First-principles data

Formula, Theory, Remark, Result
"a fault with a vector of about [0.43 -0.36 0.5], which began as the Al-rich antiphase boundary on (2 1 0) with displacement vector 1/2[1 -1 1] in CsCl-type IrAl", PBEsol, not checked against measurements; it slid to another displacement vector as it relaxed, antiphase boundary (APB) energy in equilibrium with elemental Al 0.673 J m-2
the antiphase boundary on (1 1 0) with displacement vector 1/2[1 -1 0] in L12 Al3Lu, r2SCAN, not checked against measurements, antiphase boundary energy 0.688 J m-2
Al-rich anti-phase boundary on the (1 1 1) plane with translation vector 1/2[1 -1 1] in ScAl (CsCl structure), r2SCAN, not checked against measurements, antiphase boundary (APB) energy in equilibrium with elemental Al 0.473 J m-2
antiphase boundary on (1 1 1) with displacement vector 1/2[1 -1 0] in L12 Al3Sc, r2SCAN, not checked against measurements, antiphase boundary energy 0.602 J m-2
"the a fault with a vector of about [0.35 -0.38 0.46], which began as the antiphase boundary on (2 3 1) with displacement vector 1/2[1 -1 1] in CsCl-type NiAl", RPBE, not checked against measurements; it slid to another displacement vector as it relaxed, antiphase boundary energy 0.654 J m-2